Be2CuGaS4 (space group I-42m, no. 121) was studied in PET-MAD-S 1.6+D3(BJ) (machine-learned potential), where its cell volume per atom equals 16.2 Å³/atom.

A (0 0 1)-oriented surface of HfTiGe (space group I4/mmm, no. 139) (7.4 Å thick) was studied in r2SCAN, where its electron work function equals 3.25 eV.

Within PBEsol, a Se-on-O substitution (Se_O) in RaPdO2 (space group Cmcm, no. 63) (sublattice concentration 1/16) is found to have a computed largest Eg near the Fermi energy of 0.474 eV and a computed highest occupied to lowest unoccupied eigenvalue gap of 0.474 eV.

Within HSE06, a Ga-on-Zn substitution (Ga_Zn) in ZnInAsSe (space group R3m, no. 160) (sublattice concentration 1/7) (remark: doubtful: it includes the strain energy of another functional's geometry) is found to have a substitution energy of 1.37 eV.